Crystal; Case; Theory; Remark; Result
amorphous ternary oxide containing indium and gallium in a mole ratio of 2 to 1; O atom (bonded to 3 In and 1 Ga at 1.93 to 2.41 Å), undefected host, quenched structure no. 4; DFT-r2SCAN; "such values missed their lab check; a learned potential made the glass"; "quadrupole coupling C_Q of ¹⁷O -2.66 MHz; field-gradient asymmetry η 0.38"
amorphous Ga-Zn oxide (Ga:Zn = 2:1); "O atom (bonded to 2 Ga and 1 Zn; 3.15 Å from the defect) at an O vacancy holding two H (charge +2; as one H on metal and a hydroxyl; the missing O was bonded to 2 Ga and 2 Zn; nearest metals Ga at 1.7 Å, Ga at 2.3 Å, Zn at 2.4 Å, Zn at 2.5 Å and Ga at 3.5 Å)"; HSE06 on r2SCAN geometries; "such values missed their lab check; a learned potential made the glass"; quadrupole coupling C_Q of ¹⁷O 4.97 MHz
amorphous ternary oxide containing indium and zinc in a mole ratio of 1 to 1; "O atom (bonded to 3 In and 1 Zn; 2.99 Å from the defect) at an O vacancy holding two H (charge 0; as two H on metals; the missing O was bonded to 2 In and 2 Zn; nearest metals Zn at 2.0 Å, In at 2.1 Å, Zn at 2.5 Å, In at 2.7 Å and In at 3.4 Å)"; DFT-r2SCAN; "such values missed their lab check; a learned potential made the glass; the structure isn't a minimum in HSE06"; "quadrupole coupling C_Q of ¹⁷O 3.55 MHz; field-gradient asymmetry η 0.76"
amorphous indium gallium zinc oxide with an atomic ratio of In:Ga:Zn = 2:3:1; "O atom (bonded to 2 Ga and 1 Zn; 3.10 Å from the defect) at an O vacancy holding one H (charge -1; as H on metal; the missing O was bonded to 1 In, 2 Ga and 1 Zn; nearest metals In at 1.6 Å, Ga at 2.0 Å, Ga at 2.1 Å, Zn at 2.7 Å and Ga at 3.5 Å)"; LAK on r2SCAN geometries; "such values missed their lab check; a learned potential made the glass; it may ionize in a larger cell; metals trap two of the electrons, and in HSE06 such forms are almost never as stable as charge +1"; quadrupole coupling C_Q of ¹⁷O 5.21 MHz
amorphous ternary oxide containing indium and zinc in a mole ratio of 5 to 1; "O atom (bonded to 3 In and 1 Zn; 3.54 Å from the defect) at an O vacancy holding two H (charge 0; as two H on metals; the missing O was bonded to 3 In; nearest metals In at 2.0 Å, In at 2.1 Å, In at 2.2 Å, In at 3.3 Å and Zn at 3.3 Å)"; HSE06 on r2SCAN geometries; "such values missed their lab check; a learned potential made the glass"; quadrupole coupling C_Q of ¹⁷O -2.08 MHz
amorphous In-Zn oxide (In:Zn = 1:2); O atom (bonded to 1 In and 3 Zn at 1.92 to 2.10 Å), defect-free, quenched sample 4; HSE06 on r2SCAN geometries; "such values missed their lab check; a learned potential made the glass"; quadrupole coupling C_Q of ¹⁷O 2.35 MHz
amorphous indium gallium zinc oxide with an atomic ratio of In:Ga:Zn = 1:1:4; "O atom (bonded to 1 Ga and 2 Zn; 3.66 Å from the defect) at interstitial H (charge -1; as a hydroxyl; nearest metals Zn at 2.5 Å, Zn at 2.5 Å, In at 2.7 Å, Zn at 2.7 Å and Zn at 2.8 Å)"; DFT-r2SCAN; "such values missed their lab check; a learned potential made the glass; metals trap two of the electrons, and in HSE06 such forms are almost never as stable as charge +1; includes a lasting rearrangement of the glass"; "quadrupole coupling C_Q of ¹⁷O 3.88 MHz; field-gradient asymmetry η 0.78"
amorphous In-Ga-Zn oxide (In:Ga:Zn = 1:4:1); "O atom (bonded to 1 In and 2 Ga; 2.91 Å from the defect) at an O vacancy holding one H (charge +1; as H on metal; the missing O was bonded to 1 In, 2 Ga and 1 Zn; nearest metals Ga at 1.8 Å, In at 2.3 Å, Ga at 2.8 Å, Zn at 2.9 Å and Zn at 3.2 Å)"; LAK on r2SCAN geometries; "such values missed their lab check; a learned potential made the glass"; quadrupole coupling C_Q of ¹⁷O 5.51 MHz